DFT results

Calculations on BaMg3Se4 [P63/mmc] with r²SCAN yield a wavenumber of the lowest-lying optical phonon at the Brillouin zone centre (negative if imaginary) of 31.63 1/cm, a one-third of the trace of the high-frequency dielectric tensor of 5.867, a long-wavelength refractive index n_∞ averaged over polarisation directions of 2.422 and a birefringence Δn (n_e − n_o) of 0.102.
Calculations on NiV [P4/mmm, no. 123] with GGA-PBEsol yield a wavenumber of the lowest-lying optical phonon at the Brillouin zone centre (negative if imaginary) of 205.5 1/cm.